Simulation summary

We ran HSE06 on r²SCAN geometries on a Zn atom (bonded to 4 O at 1.97 to 1.99 Å) in a-InGaZnO4 (cooling rate 3 K/ps) (no defects, quench #2) (remark: such values missed their lab check; a learned potential made the glass) and found that its QCC C_Q for Zn-67 is -6.5 MHz.
When a Zn atom (bonded to 4 O at 1.93 to 2.07 Å) in amorphous InGaZnO_x (In/Ga/Zn molar ratio 1/3/6) (no defects, quench #3) is calculated with LAK on r²SCAN geometries (remark: such values missed their lab check; a learned potential made the glass), the QCC C_Q for Zn-67 is 16.8 MHz.
We ran r²SCAN on a Zn atom (bonded to 4 O at 1.90 to 2.20 Å) in amorphous indium-zinc oxide (1:3 In:Zn) (no defects, quench #1) (remark: such values missed their lab check; a learned potential made the glass) and found that its QCC C_Q for Zn-67 is 25.2 MHz and its electric field gradient asymmetry parameter is 0.22.
We ran r²SCAN on a Zn atom (bonded to 5 O; 3.42 Å from the defect) at an O vacancy holding one H (charge -1; as H on metal; the missing O was bonded to 1 In, 1 Ga and 2 Zn; nearest metals In at 1.9 Å, Ga at 1.9 Å, Zn at 2.4 Å, Zn at 2.4 Å and Zn at 3.4 Å) in amorphous InGaZnO_x (In/Ga/Zn molar ratio 2/1/3) (remark: such values missed their lab check; a learned potential made the glass; it may ionize in a larger cell; metals trap two of the electrons, and in HSE06 such forms are almost never as stable as charge +1) and found that its QCC C_Q for Zn-67 is -22.6 MHz and its electric field gradient asymmetry parameter is 0.60.